First-principles data

RPBE on r²SCAN geometries predicts that Mo_Cu in cubic copper (Fm3̄m) (remark: not checked against measurements) has a dissolution energy of Mo, referenced to bulk Mo of 1.82 eV.

r²SCAN-D4//ωB97X-D3(BJ) predicts that the gas-phase dissociative ionization e⁻ + WOBr → WBr + O⁺ + 2 e⁻ (remark: not checked against measurements) has a thermochemical threshold at 0 K of 21.33 eV.

a collision-limit estimate on CCSD(T)//PBE0-D3(BJ) predicts that the gas-phase reaction TeMe(NEt2) → TeMe + NEt2 (remark: not checked against measurements; spin-orbit coupling is treated only roughly) has a log₁₀ of the upper-bound high-pressure-limit rate coefficient in s⁻¹ at 200 °C of -0.1, a log₁₀ of the upper-bound high-pressure-limit rate coefficient in s⁻¹ at 300 °C of 3.2 and a log₁₀ of the upper-bound high-pressure-limit rate coefficient in s⁻¹ at 400 °C of 5.5.

optB88-vdW//rev-vdW-DF2 gives the reaction IrCl(CO)₃* + H* → Ir(CO)₃* + HCl* on the Ir(111) surface (remark: the same calculation in rev-vdW-DF2 missed its lab check) an activation barrier from reactants adsorbed at infinite separation of 1.11 eV.

RPBE//rev-vdW-DF2 gives Ru(OH)(a) → RuO(a) + H(a) on the (110) face of CsCl-prototype RuSi terminated by both Ru and Si (remark: this method puts whole depositions too far uphill) a ΔE_rxn (species adsorbed separately) of 0.59 eV.

PBE0-D3(BJ)//ωB97X-D3(BJ) predicts that the gas-phase dissociative ionization e⁻ + Al(OEt) → Al⁺ + OEt + 2 e⁻ (remark: not checked against measurements; a structure keeps a stray imaginary mode) has a thermochemical threshold at 0 K of 10.85 eV.

harmonic transition-state theory on RPBE//rev-vdW-DF2 predicts that CCHCH₂CO(a) → CCHCHCO(a) + H(a) on the Ru(0001) facet has a log10(k_f/s⁻¹) at 200 °C of 9.8, a log10(k_f/s⁻¹) at 300 °C of 10.3, a log10(k_f/s⁻¹) at 400 °C of 10.7 and a base-10 logarithm of the per-site reverse rate constant in s⁻¹ at 300 °C and unit coverages of 6.7.

HSE06 ΔSCF on r²SCAN geometries gives an O atom (neighbours Ga at 1.83 Å (which has 4 O), Zn at 2.01 Å (4 O), Zn at 2.05 Å (5 O), Zn at 2.30 Å (5 O)) in amorphous InGaZnO4 (cooled at 3 K/ps) (defect-free, quenched sample 8) (remark: not checked against measurements; a learned potential made the glass) an O 1s binding energy relative to the average for oxygen in the defect-free film of -0.29 eV.

ωB97M-V//ωB97X-D3(BJ) predicts that fragmentation of a free Al(OSiH₃) molecule into Al⁺ + SiH₃O⁻ by inelastic electron scattering (remark: not checked against measurements) has a thermochemical threshold at 0 K of 8.46 eV.

ωB97M-V//r²SCAN+rVV10 gives the reaction O-H* + O-W(NtBu)2(NMe2)* → (O)2W(NtBu)2* + HNMe2 (later ligand exchange; following O-H* + W(NtBu)2(NMe2)2 → O-W(NtBu)2(NMe2)* + HNMe2; the grafted W is bonded to one O of the surface) on amorphous SiO₂ surface bearing 4.1 OH groups per nm² (slab model with a 1.45 nm² lateral cell) (remark: r2SCAN+rVV10 missed its lab check on barriers; may be largely strain; one patch of a glass that a learned potential made) an activation energy of 0.72 eV, a barrier for the back reaction of the adsorbed products of 0.84 eV and a max(E_j − E_i) over all states i and later states j of the reaction path, including the desorbed state of 0.84 eV.

transition-state theory on rev-vdW-DF2//r²SCAN+rVV10 predicts that pyrrole adsorbed on W(110) (clean surface) (1.13 nm² periodic slab, gas held at 10 Pa) (remark: this method missed its lab check on desorption) has a lg θ_eq for molecular adsorption at 250 °C, with no reactions considered of 0.0.

ωB97M-V/SMD//B3LYP-D4 with no outer waters predicts that [Co(C₂H₇NO)₂(H₂O)₂]2+ (solvent: water) (octahedral, quartet, ligand bound by 2 alcohol OH and 2 amine N, protonated at coordinated alcohol O ×2; ligand, in any protonation state: ethanolamine) has an IAO partial charge of Co of 1.38 e, a mean intrinsic atomic orbital charge per ethanolamine ligand of 0.22 e, an IAO charge per coordinated H2O (avg.) of 0.09 e, an IAO charge on the most positive H of 0.435 e and a spin population on Co of 2.77.

r²SCAN+rVV10//rev-vdW-DF2 predicts that Si₂H₆* dissociation into SiH₃SiH₂* and H* on Si-terminated C54 TiSi₂(111) with 8.8 Si adatoms per nm² (slab area 1.36 × 10⁻¹⁴ cm² per cell) (remark: not checked against measurements) has a ΔE_rxn (species adsorbed separately) of -0.81 eV.

DFT-HSE06 gives Zn_Pb in tetragonal perovskite lead titanium oxide (chemical potentials referenced to the elemental phases) (remark: not checked against measurements) a formation energy (E_F = E_g/2) of 0.18 eV, an energetically most favorable charge state, Fermi level halfway between VBM and CBM of 0.00 e and a formation energy E_f of the defect with charge 0 for a Fermi level at the top of the valence band of 0.18 eV.

RPBE gives Mo self-diffusion along the coincidence interface of Mo(001) with TiN(001) (surface cell ratio 8:9, misorientation 45°, ε1 = -0.7% and ε2 = -0.7% in TiN) (remark: the same calculation in r2SCAN missed its lab check; an idealized interface) a formation energy of a Mo vacancy, E_f^vac of 0.38 eV and a self-interstitial formation energy E_f^SIA of Mo of 1.73 eV.

PBEsol ΔSCF on r²SCAN+rVV10 geometries gives an N atom (in H6HfN3; bonded to 2 H and Hf; accepting an H bond from N; one of 3 alike) of the adsorbed product of the step N-HfCl(NH2)2* + NH3 → N-Hf(NH2)3* + HCl (earlier: HfCl4 binds at N-H and loses Cl as HCl, then NH3 replaces the grafted group's Cl with NH2, releasing HCl (twice)) on (0001)-oriented β-Si₃N₄ with surface concentrations of 6.0 × 10¹⁴ NH₂/cm² and 6.0 × 10¹⁴ NH/cm² (adsorption density 0.67 nm⁻²) (remark: its lab check passed, but had no case like this; the product may have lower forms) a BE(N 1s) relative to E_vac of the surface prior to adsorption (single-line experimental calibration) of 401.26 eV and a ΔBE(N 1s) vs. the substrate peak of 0.70 eV.

optB88-vdW//rev-vdW-DF2 gives the Langmuir–Hinshelwood step acac(a) + CH₃OH(a) → Hacac(a) + CH₃O(a) over Mo(110) (Hacac: acetylacetone (enol), acac: acetylacetonate) (remark: the same calculation in rev-vdW-DF2 missed its lab check; a lower minimum lies just before the saddle) an activation barrier from reactants adsorbed at infinite separation of 0.17 eV.

HSE06 on r²SCAN geometries predicts that substitutional Zn on the Ga site at the (101̄0) IDB* in hexagonal gallium(III) nitride (P6₃mc) (charge state -1) (remark: not checked against measurements) has a segregation energy at the site closest to the fault plane (negative = bound) of -0.061 eV.

ωB97M-V/C-PCM//B3LYP-D4 gives the aqueous oxidation of the Si-Si bond of SiH(GeH3)(SiH3)-SiH3 (a cluster model of SiGe) by H2O2 (3 further explicit waters, etchant at 1 mol/L, multistep oxidation) (remark: this method missed its lab check) a ΔG(separated reactants → reactant complex) at 25 °C of 40.1 kJ mol⁻¹, a Gibbs free energy of the first transition state (Si-O bond formation and 2 H transfers) relative to the separated reactants at 25 °C of 117.1 kJ mol⁻¹, a free energy of the intermediate before bond cleavage with respect to the isolated reactants at 25 °C of 116.8 kJ mol⁻¹, a ΔG(25 °C) for separated reactants → TS2 (Si–Si and O–O cleavage with Si–O formation and H transfer) of 144.7 kJ mol⁻¹ and a ΔG of the product complex vs. separated reactants (25 °C) of -442.9 kJ mol⁻¹.

DFT-HSE06 gives O vacancy with added N near the amorphous SiO₂/amorphous InGaZnO₄ interface (within non-crystalline InGaZnO₄, 1.3 Å from interface no. 1) (remark: one site in one model; the passivant doesn't stay bonded at the defect; includes a wider rearrangement of the stack; an unsure charge correction; this method missed its lab check) a (+4/+3) charge transition level above the VBM of amorphous InGaZnO₄ of 1.56 eV.

PBE0-D3(BJ)//ωB97X-D3(BJ) predicts that an intermediate of the gas-phase reaction Al(CH3CH(CH3)O)(CH3)2 + Si(OCH3)(OSiH3)3 → Al(CH3O)(CH3)2 + Si(OSiH3)3(OCH(CH3)2) (singlet, with both the old and the new bonds; second reactant: a molecular model of a methoxy group; surface modeled: silica) (remark: not checked against measurements) has an enthalpy relative to the separated reactants at 298 K of -114.1 kJ mol⁻¹.

B3LYP-D4/C-PCM gives the 1st intermediate of Si-Ge cleavage by aq. OH⁻ (SiH₃-GeH₃, cluster model for SiGe) (3 further explicit waters, etchant at 1 mol/L, associative path; at this point: adduct) a length of the Si–Ge bond to the leaving group of 2.667 angstrom, an internuclear separation R(Si–O) of the new bond of 1.810 angstrom and an angle subtended at the central atom by the added group and the leaving group of 177 degrees.

DFT-r2SCAN predicts that an In atom (bonded to 6 O; 3.74 Å from the defect) at an O vacancy holding one H (charge +1; as H on metal; the missing O was bonded to 3 In; nearest metals In at 1.9 Å, In at 2.0 Å, In at 2.9 Å, In at 3.6 Å and In at 3.7 Å) in In₂O₃ in the amorphous state (remark: such values missed their lab check, which had only other elements; a learned potential made the glass) has a ¹¹⁵In quadrupolar coupling constant C_Q of 113 MHz and an asymmetry parameter of the nuclear quadrupole interaction of 0.24.

r²SCAN+rVV10//rev-vdW-DF2 predicts that bond scission in Al(CH₃)₂ClI* forming Al(CH₃)₂Cl* + I* on Al-terminated θ-CuAl₂(001) after preadsorption of 8.2 Cl atoms nm⁻² (slab area 1.46 × 10⁻¹⁴ cm² per cell) (remark: the same calculation in rev-vdW-DF2 missed its lab check on clean surfaces' barriers; the surface itself rearranges; the layer rearranges into a higher form than its reference, and a lower one may exist; only an estimate, as no saddle converged) has an activation barrier relative to the adsorbed reactant of 0.35 eV and a reverse barrier height, E_b,rev, from products at infinite separation on the surface of 0.21 eV.

a collision-limit estimate on r²SCAN-D4//PBE0-D3(BJ) predicts that the gas-phase reaction W(tBu)Cl5 → WCl5 + tBu (remark: not checked against measurements; spin-orbit coupling is treated only roughly; at the collision or kT/h limit) has a log₁₀ of the upper-bound high-pressure-limit rate coefficient in s⁻¹ at 200 °C of 13.0.

r²SCAN + Boltzmann transport (3- and 4-phonon scattering) gives zinc-blende indium(III) arsenide (remark: the host's gap nearly or wholly closes in this functional; only informally compared with measurements) a phonon thermal conductivity of the isotopically pure crystal at 300 K of 24.2 W/(m K).

DFT-r2SCAN gives an O atom (bonded to 2 Ga and 1 Zn at 1.84 to 1.99 Å) in amorphous In-Ga-Zn oxide (In:Ga:Zn = 1:3:2) (defect-free, quenched sample 7) (remark: such values missed their lab check; a learned potential made the glass) a C_Q (e²qQ/h) of ¹⁷O of 5.46 MHz and an asymmetry parameter of the nuclear quadrupole interaction of 0.34.

HSE06-D3//r²SCAN+rVV10 gives XeF₂ adsorbate on non-crystalline Al₂O₃ with an areal density of 7.2 OH groups per nm² (molecular adsorbate, areal density 0.90 nm⁻²) (remark: not checked against measurements; one small patch, and a learned potential made the glass; the surface is metastable, as it has a lower form; at best metastable, as a reacted form is lower in r2SCAN+rVV10) a binding energy to the surface (negative if bound) of -0.81 eV.

rev-vdW-DF2//r²SCAN+rVV10 gives Mo(C6H6)2 adsorbed on amorphous HfO2 with 6.7 OH per nm² (1.19 nm² cell) (remark: not checked against measurements; a structure isn't fully relaxed; one patch of a glass that a learned potential made) a molecular adsorption energy (negative if bound) of -0.95 eV.

ωB97M-V//ωB97X-D3(BJ) gives the gas-phase dissociation GeCl3(O2CH)⁻ → GeCl2(O2CH)⁻ (rearranged) + Cl (remark: not checked against measurements) a dissociation energy at 0 K of 1.75 eV.

DFT-HSE06 gives V_Hf in zircon-type hafnium orthosilicate (charge -3, spin 1/2, about Cs symmetry, nucleus: Hf with 8 O at 2.08 to 2.30 Å, 4.23 Å from the atom with the most spin) (remark: this charge is never the stable one; the isotropic part lacks core polarization) a ¹⁷⁷Hf A-tensor eigenvalue of smallest magnitude of -1.09 MHz, a principal component of A(¹⁷⁷Hf) with the second-largest magnitude of -1.45 MHz and a principal component of A(¹⁷⁷Hf) with the largest absolute value of -1.54 MHz.

a collision-limit estimate on CCSD(T)//PBE0-D3(BJ) predicts that the gas-phase reaction Ga(nacnac) → Ga + nacnac (nacnac: N,N'-dimethyl-2,4-pentanediiminato) (remark: not checked against measurements) has a log₁₀ of the upper-bound high-pressure-limit rate coefficient in s⁻¹ at 200 °C of -24.9, a log₁₀ of the upper-bound high-pressure-limit rate coefficient in s⁻¹ at 300 °C of -17.4 and a log₁₀ of the upper-bound high-pressure-limit rate coefficient in s⁻¹ at 400 °C of -12.1.